Calculated properties

BiCaI [Fmmm], at 2 GPa by DFT-PBE → lattice parameter along the a axis 6.922 Å, b lattice parameter 9.596 Å, unit cell dimension c 11.71 Å, ρ 6.423 g/cc, avg. NN distance rNN 3.123 Å, shortest bond length from Bi to its first coordination sphere 3.110 Å
CoSiV [Pnma], -1% biaxial strain in the (001) plane by PET-OMAD-S (machine-learned potential) → strain energy 2.836 meV/atom, average in-plane stress (σxx + σyy)/2 (tensile > 0) -3.932 GPa
wurtzite MgO [P63mc] by DFT-PBE → bulk modulus K 115 GPa; vs experiment: MgO (cubic, Fm-3m): bulk modulus = 160 GPa
Nb2S5 [I4/mmm] by SevenNet-l3i5 (machine-learned potential) (remark: doubtful: it relaxed to a cell whose proportions differ from the given one's by over 8%) → elastic modulus C44 7.94 GPa